First-principles data

When Sn on In's site next to a vacancy of Ga in InGaZnO4 [P2/m] (Ga and Zn ordered in rows, charge -1, spin 1/2, on the In site with 6 O at a mean 2.19 Å, about C1 symmetry, nucleus: Ga with 5 O at 1.81 to 2.14 Å, 2.14 Å from the atom with the most spin) is calculated with HSE06 (remark: the isotropic part lacks core polarization), the ⁶⁹Ga isotropic hyperfine coupling is -53.2 MHz and the dipolar hyperfine coupling T(⁶⁹Ga) (A∥ = A_iso + 2T) is -0.80 MHz. We ran HSE06 on the nitrogen–nitrogen complex (N_i–N_i) in wurtzite GaN (charge +1, spin 1/2, about C1 symmetry, nucleus: Ga with 4 N at 1.85 to 2.01 Å and 2 Ga at 2.72 to 2.73 Å, 1.85 Å from the atom with the most spin) (remark: the isotropic part lacks core polarization) and found that its ⁶⁹Ga isotropic hyperfine coupling is 45.2 MHz and its dipolar hyperfine coupling T(⁶⁹Ga) (A∥ = A_iso + 2T) is 3.76 MHz. We ran PBEsol on HSE06 geometries on a gallium vacancy defect (VGa) in monoclinic Ga2O3 (charge -2, spin 1/2, on the Ga site with 4 O at a mean 1.84 Å, about Cs symmetry, nucleus: Ga with 4 O at 1.82 to 1.87 Å, 3.26 Å from the atom with the most spin, mean of 2 alike) (remark: the state is in doubt; the isotropic part lacks core polarization) and found that its ⁶⁹Ga isotropic hyperfine coupling is -4.96 MHz and its dipolar hyperfine coupling T(⁶⁹Ga) (A∥ = A_iso + 2T) is 0.39 MHz. We ran HSE06 on a phosphorus self-interstitial (P_i) in cubic GaP (charge 0, spin 1/2, about Cs symmetry, nucleus: Ga with 4 P at 2.33 to 2.41 Å, 2.78 Å from the atom with the most spin, mean of 2 alike) (remark: the isotropic part lacks core polarization) and found that its ⁶⁹Ga isotropic hyperfine coupling is 12.8 MHz and its dipolar hyperfine coupling T(⁶⁹Ga) (A∥ = A_iso + 2T) is -2.98 MHz. We ran HSE06 on a vacancy of Ga in zinc-blende GaAs [F-43m] (charge -2, spin 1/2, about C3v symmetry, nucleus: Ga with 4 As at 2.44 to 2.49 Å, 5.97 Å from the atom with the most spin, mean of 3 alike) (remark: sensitive to the k-mesh; the isotropic part lacks core polarization) and found that its ⁶⁹Ga isotropic hyperfine coupling is 33.9 MHz and its dipolar hyperfine coupling T(⁶⁹Ga) (A∥ = A_iso + 2T) is 4.69 MHz.